Simulation summary

tetragonal ScPt2Hg (P4/mmm) was studied in DFT-PBEsol, where its formation energy equals -0.72 eV/atom. Within DFT (r2SCAN), rhombohedral Li2MgC2O6 (R-3) is found to have a formation energy of -2.14 eV/atom.